DFT results

According to r2SCAN, cleavage through a sheet of Al on Ru sites in the (0001) plane of Ru (space group P63/mmc) (7.9 Al per nm² or 1 per 2 primitive cells of the plane, neutral cell, cut between atomic planes 2.13 Å apart) (remark: not checked against measurements; r2SCAN probably overstates the clean faces' magnetism) has a change in work of separation per Al solute atom vs. the undoped crystal, without surface relaxation of -0.89 eV, a peak tensile stress in unrelaxed cleavage of 33.7 GPa and a relative change in peak traction with respect to the pure crystal of -14.9 %.